DFT results

Li2MgTi3Sb2Te3 [R3m] / r²SCAN / bulk modulus 54 GPa
Cu2MnFeO4 [P-1] / r2SCAN+U / bulk modulus 149 GPa
Fe3Ir4Ga [Im-3m] / r²SCAN / bulk modulus 257 GPa
BeO [Fm-3m] / r²SCAN / bulk modulus 261 GPa; vs expt.: BeO (wurtzite, P63mc): bulk modulus = 212 GPa (isothermal)
ordered Cs1.5Rb0.5PbSn [Ibca] / r2SCAN+rVV10 / bulk modulus 13 GPa
MoGa2As4 [P-6m2] / LDA / bulk modulus 92 GPa
AgTlGe2As4 [I-4] / r2SCAN+rVV10 / bulk modulus 63 GPa
Mg2MoCr3C2 [P63/mmc] / r²SCAN / bulk modulus 100 GPa
Y3Sc(OH)12 [Pm] / r2SCAN+rVV10 / bulk modulus 89 GPa
Y2HgS4 [I-4m2] / r2SCAN+rVV10 / bulk modulus 81 GPa
KNa2Sc2TiSe6 [P31m] / r²SCAN / bulk modulus 47 GPa
PbZr2O2 [I4/mmm] / r²SCAN / bulk modulus 133 GPa